Within r²SCAN+rVV10 with HSE06 band edges, substitutional Nb on the Al site (Nb$_{Al}$) in ordered AlSb$_{0.75}$As$_{0.25}$ (P$\bar{4}$3m) (an ordered alloy) is found to have a 0–0 transition energy for electron capture starting from charge state +1 of 1.09 eV, a relaxation energy for electron capture in charge state +1 of 0.08 eV and an emission linewidth at 300 K for electron capture by the +1 charge state of 0.15 eV.